trigonal BiMgBaH (P3m1), (11-20) facet, film 4.8 angstroms in thickness | HISS (remark: doubtful: it includes the strain energy of another functional's geometry) | surface formation energy: 0.61 J/m2
Ti7Fe6 (R-3m) | GGA-PBEsol | density of electronic states g(E) within roughly 0.4 eV on either side of the Fermi level: 1.094 states/eV per atom | spin polarization near the Fermi level: -2.37 % | maximum site-projected spin moment: 1.268 Bohr magnetons
trigonal NbZnF6 (P312) | r²SCAN+D3(BJ) | density of electronic states g(E) within roughly 0.4 eV on either side of the Fermi level: 0.959 states/eV per atom
MgZnS2 (Pmn21) | GGA-PBEsol | V/N: 20.8 Å^3/atom
monoclinic AuK2AsS4 (P2_1/m), neutral Au-on-As antisite, relative to the pure elements, supercell of 32 atoms | PET-OMat-S+D3(BJ) (machine-learned potential) | E_form: 3.35 eV
triclinic AuZn4P7 (P1), middle dopant–dopant configuration | GGA-PBEsol (remark: doubtful: the reference from which the result counts may be unsound) | pair association energy (negative favors association): -0.617 eV
tetragonal TaFr2OCl5 (I4mm), (100) facet, film 7.1 angstroms in thickness | r2SCAN meta-GGA | E_vac − E_VBM: 6.98 eV
trigonal CrW4VN6 (P3m1) | r2SCAN meta-GGA | density of electronic states g(E) within roughly 0.4 eV on either side of the Fermi level: 0.566 states/eV per atom
cubic AlRuMnTi (F-43m), Zn atom occupying a Mn lattice site, substituted fraction x = 1/8 | HSE06 hybrid DFT | density of electronic states g(E) within roughly 0.4 eV on either side of the Fermi level: 0.338 states/eV per atom | spin polarization near the Fermi level: 42.30 % | total magnetic moment per cell: 26.91 Bohr magnetons | maximum site-projected spin moment: 4.136 Bohr magnetons
tetragonal CdLiCsSe2 (I-4m2) | HSE06 hybrid DFT | calculated bandgap energy: 2.63 eV
orthorhombic Al5Ru6Ti (Cmmm), (010) facet, film 6.3 angstroms in thickness | HISS | calculated bandgap energy: 0.00 eV
rhombohedral CuScOS (R-3m), (11-20) facet, film 3.6 angstroms in thickness | r2SCAN meta-GGA | CBM depth below vacuum: 3.51 eV
hexagonal PtGdP (P-6m2), (11-20) facet, film 6.2 angstroms in thickness | HSE06 hybrid DFT | density of electronic states g(E) within roughly 0.2 eV on either side of the Fermi level: 0.253 states/eV per atom | spin polarization near the Fermi level: 17.09 % | maximum site-projected spin moment: 7.103 Bohr magnetons
orthorhombic SnIn8Ca2 (Cmmm), Ga atom occupying an In lattice site (site 3 of 3), substituted fraction x = 1/24 | r2SCAN meta-GGA | density of electronic states g(E) within roughly 0.4 eV on either side of the Fermi level: 0.459 states/eV per atom
orthorhombic TlNa4I5 (Immm), Pb atom occupying a Na lattice site (site 1 of 2), substituted fraction x = 1/12 | TASK | total magnetic moment per cell: 1 Bohr magnetons | maximum site-projected spin moment: 0.230 Bohr magnetons
orthorhombic ordered Zr0.5Ti1.5N (Amm2), (010) facet, film 10.4 angstroms in thickness | r2SCAN meta-GGA | mean NN distance: 2.079 angstrom | slab thickness between the outermost nuclei: 9.498 angstrom | shortest interatomic distance: 1.994 angstrom
trigonal ordered In0.25Ga0.75Te0.5Se0.5 (P3m1), neutral In-on-Se antisite (site 3 of 4), supercell of 48 atoms | DFT-LDA (remark: doubtful: the moment doesn't fit the electron count, so bands are partly filled on this k-mesh) | calculated highest occupied to lowest unoccupied eigenvalue gap: 0.000 eV
hexagonal AlZn4Pt2Si (P-6m2), (11-20) facet, film 8.4 angstroms in thickness | r2SCAN meta-GGA | surface formation energy: 1.29 J/m2
rhombohedral Nb2Ti2C3N (R-3m), (11-20) facet, film 7.7 angstroms in thickness | GGA-PBEsol | density of electronic states g(E) within roughly 0.2 eV on either side of the Fermi level: 0.382 states/eV per atom
Ti4Co (I4/m), (100) surface, 7.0 Å film | BLYP | calculated bandgap energy: 0.00 eV
Li4BaAs2 (R-3m), Si substituting for As, 1 in 14 | r2SCAN meta-GGA | cell parameter a: 4.476 angstrom | length of lattice vector c: 25.13 angstrom | average nearest-neighbor distance at the 7-coordinate dopant site: 2.730 angstrom | volumetric strain based on volume per atom: 0.411 %
tetragonal ZnNi2Sc (P4/mmm), neutral Ni vacancy defect, relative to the pure elements, supercell of 32 atoms | MACE-MPA-0 (machine-learned potential) | E_form: 1.03 eV
rhombohedral CuNi2Co (R-3m), (11-20) facet, film 3.7 angstroms in thickness | DFT-LDA (remark: doubtful) | E_vac − EF: 4.79 eV
In5AlAs2Sb4 (Pmm2), neutral In-on-Sb antisite (site 4 of 4), 24-atom cell | r2SCAN meta-GGA | density of electronic states g(E) within roughly 0.4 eV on either side of the Fermi level: 0.386 states/eV per atom
tetragonal VTaO5 (P4/n), (100) facet, film 3.4 angstroms in thickness | HSE06 hybrid DFT (remark: doubtful: the cell's symmetry or starting geometry may have kept it from a lower structure) | CBM depth below vacuum: 5.73 eV
Fe2Ge (P-62m) | DFT-LDA | density of electronic states g(E) within roughly 0.4 eV on either side of the Fermi level: 0.824 states/eV per atom | spin polarization near the Fermi level: -62.27 % | maximum site-projected spin moment: 2.216 Bohr magnetons
ZrTi2Pt4Si4 (Imm2) | r2SCAN meta-GGA | density of electronic states g(E) within roughly 0.4 eV on either side of the Fermi level: 0.400 states/eV per atom | arithmetic mean of the Voigt and Reuss shear moduli: 86.51 GPa | Hill-averaged Young's modulus: 226.5 GPa | enthalpy of mixing ΔH_mix from the Immm end members Zr3Pt4Si4 and Ti3Pt4Si4: 27.84 meV atom⁻¹ | Poisson's ratio νH in the Hill approximation: 0.309 | longitudinal sound speed in the polycrystalline material: 5.471 km s⁻¹
CdZn4SeTe4 (Cm), neutral Te vacancy (site 3 of 4), 30-atom cell | r2SCAN meta-GGA | calculated widest band gap in the vicinity of the Fermi level: 0.858 eV | calculated highest occupied to lowest unoccupied eigenvalue gap: 0.858 eV
hexagonal PdTi2N (P6_3/mmc), (11-20) facet, film 4.4 angstroms in thickness | GGA-PBEsol | calculated bandgap energy: 0.00 eV
monoclinic PbK2SSe (P2_1/m), (010) facet, film 4.3 angstroms in thickness | optB88-vdW | calculated min. direct gap: 2.453 eV
monoclinic PdVTe4 (Cm), sheet, layer number N = 1 | MS0 | density of electronic states g(E) within roughly 0.2 eV on either side of the Fermi level: 0.316 states/eV per atom | spin polarization near the Fermi level: -10.31 % | maximum site-projected spin moment: 1.455 Bohr magnetons
monoclinic GaTiF5 (C2/c), Sc atom occupying a Ti lattice site, substituted fraction x = 1/4 | WC | total magnetic moment per cell: 1 Bohr magnetons | maximum site-projected spin moment: 0.366 Bohr magnetons